First-principles data

1. bare Ru(0001), reaction CHO2* → H* + CO2 at a full inhibitor layer of HCOOH (bound by HCOOH → CHO2* + ½ H2; 7.6 per nm²), 1.57 nm² cell: r2SCAN+rVV10 Bader atomic charge of the C atom taking part in the reaction, at the transition state 1.44 e, Bader atomic charge of the H atom taking part in the reaction, at the transition state -0.06 e